{"compound": "Al11Ni6La5", "space_group": "Cmmm", "method": "r²SCAN", "plasma energy ħω_p [eV]": 2.25, "Fermi-surface rms average of v_F [×10⁵ m/s]": 3.13, "ρλ [×10⁻¹⁶ Ω m²]": 33.4, "min. plasma freq. [eV]": 1.43, "largest principal plasma frequency [eV]": 3.06, "electrical resistivity times electron mean free path (ρ·λ) for transport along the best axis [×10⁻¹⁶ Ω m²]": 21.1}
{"compound": "Zn13Au3", "space_group": "Amm2", "method": "r²SCAN", "plasma energy ħω_p [eV]": 7.14, "Fermi-surface rms average of v_F [×10⁵ m/s]": 9.64, "ρλ [×10⁻¹⁶ Ω m²]": 10.3, "min. plasma freq. [eV]": 7.00, "largest principal plasma frequency [eV]": 7.25, "electrical resistivity times electron mean free path (ρ·λ) for transport along the best axis [×10⁻¹⁶ Ω m²]": 9.95}
{"compound": "BiCa2Sb2", "space_group": "P4/mbm", "method": "r2SCAN+rVV10", "plasma energy ħω_p [eV]": 3.07, "Fermi-surface rms average of v_F [×10⁵ m/s]": 4.25, "ρλ [×10⁻¹⁶ Ω m²]": 27.2, "min. plasma freq. [eV]": 2.56, "largest principal plasma frequency [eV]": 3.89, "electrical resistivity times electron mean free path (ρ·λ) for transport along the best axis [×10⁻¹⁶ Ω m²]": 23.7}
{"compound": "IrMn8Mo3", "space_group": "P3m1", "method": "r²SCAN", "plasma energy ħω_p [eV]": 1.42, "Fermi-surface rms average of v_F [×10⁵ m/s]": 1.15, "ρλ [×10⁻¹⁶ Ω m²]": 30.5, "min. plasma freq. [eV]": 0.97, "largest principal plasma frequency [eV]": 1.60, "electrical resistivity times electron mean free path (ρ·λ) for transport along the best axis [×10⁻¹⁶ Ω m²]": 24.8}
{"compound": "AlAu4Mg2Ca", "space_group": "R-3m", "method": "r²SCAN", "plasma energy ħω_p [eV]": 6.02, "Fermi-surface rms average of v_F [×10⁵ m/s]": 9.17, "ρλ [×10⁻¹⁶ Ω m²]": 12.9, "min. plasma freq. [eV]": 5.62, "largest principal plasma frequency [eV]": 6.21, "electrical resistivity times electron mean free path (ρ·λ) for transport along the best axis [×10⁻¹⁶ Ω m²]": 12.4}
{"compound": "SnAgPtRh", "space_group": "F-43m", "method": "r²SCAN", "plasma energy ħω_p [eV]": 5.81, "Fermi-surface rms average of v_F [×10⁵ m/s]": 5.69, "ρλ [×10⁻¹⁶ Ω m²]": 9.67}
{"compound": "Al4Ni15Si", "space_group": "P4/mmm", "method": "r²SCAN", "plasma energy ħω_p [eV]": 3.28, "Fermi-surface rms average of v_F [×10⁵ m/s]": 2.77, "ρλ [×10⁻¹⁶ Ω m²]": 15.0, "min. plasma freq. [eV]": 2.83, "largest principal plasma frequency [eV]": 3.49, "electrical resistivity times electron mean free path (ρ·λ) for transport along the best axis [×10⁻¹⁶ Ω m²]": 13.5}
{"compound": "Pd3MgLa2Si4", "space_group": "P-4m2", "method": "r²SCAN", "plasma energy ħω_p [eV]": 4.43, "Fermi-surface rms average of v_F [×10⁵ m/s]": 6.45, "ρλ [×10⁻¹⁶ Ω m²]": 16.5, "min. plasma freq. [eV]": 2.74, "largest principal plasma frequency [eV]": 5.07, "electrical resistivity times electron mean free path (ρ·λ) for transport along the best axis [×10⁻¹⁶ Ω m²]": 12.8}
{"compound": "Tl2Ba2AgO6", "space_group": "C2/m", "method": "r²SCAN", "plasma energy ħω_p [eV]": 2.49, "Fermi-surface rms average of v_F [×10⁵ m/s]": 5.35, "ρλ [×10⁻¹⁶ Ω m²]": 56.7, "min. plasma freq. [eV]": 0.23, "largest principal plasma frequency [eV]": 3.05, "electrical resistivity times electron mean free path (ρ·λ) for transport along the best axis [×10⁻¹⁶ Ω m²]": 38.2}
{"compound": "Al2Ga12Mg5", "space_group": "C2/m", "method": "r²SCAN", "plasma energy ħω_p [eV]": 4.92, "Fermi-surface rms average of v_F [×10⁵ m/s]": 7.49, "ρλ [×10⁻¹⁶ Ω m²]": 16.5, "min. plasma freq. [eV]": 4.39, "largest principal plasma frequency [eV]": 5.67, "electrical resistivity times electron mean free path (ρ·λ) for transport along the best axis [×10⁻¹⁶ Ω m²]": 13.1}
{"compound": "Pd8Sn2Bi", "space_group": "C2/m", "method": "r²SCAN", "plasma energy ħω_p [eV]": 4.95, "Fermi-surface rms average of v_F [×10⁵ m/s]": 6.24, "ρλ [×10⁻¹⁶ Ω m²]": 13.3, "min. plasma freq. [eV]": 4.49, "largest principal plasma frequency [eV]": 5.25, "electrical resistivity times electron mean free path (ρ·λ) for transport along the best axis [×10⁻¹⁶ Ω m²]": 12.3}
{"compound": "In2Pt9Nb", "space_group": "P4/mmm", "method": "r²SCAN", "plasma energy ħω_p [eV]": 2.68, "Fermi-surface rms average of v_F [×10⁵ m/s]": 3.40, "ρλ [×10⁻¹⁶ Ω m²]": 25.4, "min. plasma freq. [eV]": 2.54, "largest principal plasma frequency [eV]": 2.74, "electrical resistivity times electron mean free path (ρ·λ) for transport along the best axis [×10⁻¹⁶ Ω m²]": 24.2}
{"compound": "AuLa5", "space_group": "Cm", "method": "r²SCAN", "plasma energy ħω_p [eV]": 2.40, "Fermi-surface rms average of v_F [×10⁵ m/s]": 2.68, "ρλ [×10⁻¹⁶ Ω m²]": 24.5, "min. plasma freq. [eV]": 2.13, "largest principal plasma frequency [eV]": 2.61, "electrical resistivity times electron mean free path (ρ·λ) for transport along the best axis [×10⁻¹⁶ Ω m²]": 21.9}
{"compound": "SnGa2AgSr", "space_group": "Imm2", "method": "r²SCAN", "plasma energy ħω_p [eV]": 4.33, "Fermi-surface rms average of v_F [×10⁵ m/s]": 8.45, "ρλ [×10⁻¹⁶ Ω m²]": 22.8, "min. plasma freq. [eV]": 3.44, "largest principal plasma frequency [eV]": 4.84, "electrical resistivity times electron mean free path (ρ·λ) for transport along the best axis [×10⁻¹⁶ Ω m²]": 19.3}
{"compound": "Fe4YbP12", "space_group": "Im-3", "method": "r²SCAN", "plasma energy ħω_p [eV]": 1.35, "Fermi-surface rms average of v_F [×10⁵ m/s]": 1.80, "ρλ [×10⁻¹⁶ Ω m²]": 59.4, "spin polarisation of the current [%]": 18}
{"compound": "Ag5Y4Sr", "space_group": "P4/mmm", "method": "r²SCAN", "plasma energy ħω_p [eV]": 4.13, "Fermi-surface rms average of v_F [×10⁵ m/s]": 5.16, "ρλ [×10⁻¹⁶ Ω m²]": 15.4, "min. plasma freq. [eV]": 3.10, "largest principal plasma frequency [eV]": 4.56, "electrical resistivity times electron mean free path (ρ·λ) for transport along the best axis [×10⁻¹⁶ Ω m²]": 12.9}
{"compound": "Al5Ag6", "space_group": "P1", "method": "r²SCAN", "plasma energy ħω_p [eV]": 5.62, "Fermi-surface rms average of v_F [×10⁵ m/s]": 8.06, "ρλ [×10⁻¹⁶ Ω m²]": 13.5, "min. plasma freq. [eV]": 5.00, "largest principal plasma frequency [eV]": 6.34, "electrical resistivity times electron mean free path (ρ·λ) for transport along the best axis [×10⁻¹⁶ Ω m²]": 11.0}
{"compound": "CoAgZn6", "space_group": "P4/mmm", "method": "r²SCAN", "plasma energy ħω_p [eV]": 6.52, "Fermi-surface rms average of v_F [×10⁵ m/s]": 10.4, "ρλ [×10⁻¹⁶ Ω m²]": 13.5, "min. plasma freq. [eV]": 5.92, "largest principal plasma frequency [eV]": 6.81, "electrical resistivity times electron mean free path (ρ·λ) for transport along the best axis [×10⁻¹⁶ Ω m²]": 12.2}
{"compound": "Ag3Pd6Sb", "space_group": "P2_1/m", "method": "r²SCAN", "plasma energy ħω_p [eV]": 3.80, "Fermi-surface rms average of v_F [×10⁵ m/s]": 5.33, "ρλ [×10⁻¹⁶ Ω m²]": 19.4, "min. plasma freq. [eV]": 3.30, "largest principal plasma frequency [eV]": 4.29, "electrical resistivity times electron mean free path (ρ·λ) for transport along the best axis [×10⁻¹⁶ Ω m²]": 16.0}
{"compound": "ScSr2S3", "space_group": "P-3m1", "method": "r²SCAN", "plasma energy ħω_p [eV]": 2.86, "Fermi-surface rms average of v_F [×10⁵ m/s]": 4.81, "ρλ [×10⁻¹⁶ Ω m²]": 29.7, "min. plasma freq. [eV]": 1.29, "largest principal plasma frequency [eV]": 3.38, "electrical resistivity times electron mean free path (ρ·λ) for transport along the best axis [×10⁻¹⁶ Ω m²]": 21.4}
{"compound": "Ru2SmGe2", "space_group": "I4/mmm", "method": "r²SCAN", "plasma energy ħω_p [eV]": 4.47, "Fermi-surface rms average of v_F [×10⁵ m/s]": 5.77, "ρλ [×10⁻¹⁶ Ω m²]": 15.0, "min. plasma freq. [eV]": 3.74, "largest principal plasma frequency [eV]": 5.66, "electrical resistivity times electron mean free path (ρ·λ) for transport along the best axis [×10⁻¹⁶ Ω m²]": 10.0}
{"compound": "Ni5Te", "space_group": "P-62m", "method": "r²SCAN", "plasma energy ħω_p [eV]": 2.85, "Fermi-surface rms average of v_F [×10⁵ m/s]": 2.02, "ρλ [×10⁻¹⁶ Ω m²]": 13.5, "min. plasma freq. [eV]": 2.75, "largest principal plasma frequency [eV]": 3.06, "electrical resistivity times electron mean free path (ρ·λ) for transport along the best axis [×10⁻¹⁶ Ω m²]": 11.8}
{"compound": "ScTi2Ir3", "space_group": "P4/mmm", "method": "r²SCAN", "plasma energy ħω_p [eV]": 3.87, "Fermi-surface rms average of v_F [×10⁵ m/s]": 3.59, "ρλ [×10⁻¹⁶ Ω m²]": 13.6, "min. plasma freq. [eV]": 3.46, "largest principal plasma frequency [eV]": 4.59, "electrical resistivity times electron mean free path (ρ·λ) for transport along the best axis [×10⁻¹⁶ Ω m²]": 9.56}
{"compound": "CaYNi2In4", "space_group": "Amm2", "method": "r²SCAN", "plasma energy ħω_p [eV]": 4.01, "Fermi-surface rms average of v_F [×10⁵ m/s]": 5.37, "ρλ [×10⁻¹⁶ Ω m²]": 17.3, "min. plasma freq. [eV]": 3.76, "largest principal plasma frequency [eV]": 4.45, "electrical resistivity times electron mean free path (ρ·λ) for transport along the best axis [×10⁻¹⁶ Ω m²]": 14.2}